Computed values

trigonal Zn2CdS3 (P3m1) by r2SCAN → computed maximum bandgap in the neighbourhood of the Fermi energy 1.966 eV, computed energy separation between the highest filled and lowest empty states 1.966 eV